Simulation summary

With r2SCAN, we obtain for K2CrO3(SO4) [P2_1/c, No. 14] a ΔEf of -1.9 eV/atom.

Calculations on V6Cr5Al [Immm, No. 71] with r2SCAN yield a magnetisation μ0M of 0.081 T and a spin polarization of the density of states at the Fermi level of -51 %.

With r2SCAN+U, we obtain for CoVO3 [P-1] a nearest-neighbour bond length d(V–O) of 1.78 Å and a nearest-neighbour bond length d(Co–O) of 2.00 Å.

Calculations on Y4MgZnAl2 [R-3m, No. 166] with r2SCAN (remark: metallic, and in good metals electrons carry most of the heat) yield a B/G ratio of 1.47, a longitudinal speed of sound of 5.23 km/s, a S-wave velocity VS of 3.12 km/s, an average speed of sound of 3.45 km/s, a θ_Debye of 356 K and a minimum lattice thermal conductivity of 0.77 W/(m K).

Calculations on RuPd7 [Fm-3m] with r2SCAN yield a d ln μ/d ln V of the magnetic moment μ of 2.14 and a bulk modulus under hydrostatic loading of 184 GPa.

Calculations on NiPdAl [P4/nmm, No. 129] with r2SCAN yield a bulk resistivity times mean free path along the axis where the product is largest of 11.9 ×10⁻¹⁶ Ω m².

With r2SCAN shifted to the HSE06 gap, we obtain for RbScPb [P4/nmm] a refractive index n (λ → ∞) of 3.29, a high-frequency dielectric constant of 10.8, a 589 nm refractive index of 3.50, a long-wavelength birefringence of 0.581, a birefringence at 589 nm of 0.724 and a lowest photon energy with direct absorption coefficient α_dir ≥ 1 μm⁻¹ of 1.19 eV.

Calculations on KLi4Ag3F12 [Im-3, No. 204] with r2SCAN yield an Ag 4d partial density of states at the Fermi level per eV per Ag atom of 2.27 and a F 2p partial density of states at the Fermi level per eV per F atom of 0.68.

With r2SCAN shifted to the HSE06 gap, we obtain for Na3Sc2SbS6 [C2/m] a refractive index n for 589 nm light polarised normal to (001) of 2.50, a refractive index for 589 nm light polarised parallel to the a-axis of 2.91 and a nb(589 nm) of 2.92.

Calculations on YRh2In5 [Immm, No. 71] with r2SCAN yield an average volume per atom of 22 Å^3/atom.

Calculations on KAg4Hg3F12 [Im-3, No. 204] with r2SCAN yield a site-projected magnetic moment of Ag of 0.17 Bohr magnetons.

Calculations on Cs4Fe2S5 [P-1, No. 2] with r2SCAN+rVV10 yield a second-order elastic constant C11 of 24.7 GPa, a second-order elastic constant C12 of 18.8 GPa, a second-order elastic constant C13 of 12.8 GPa, a second-order elastic constant C22 of 39.9 GPa, a second-order elastic constant C23 of 17.3 GPa and a second-order elastic constant C33 of 37.5 GPa.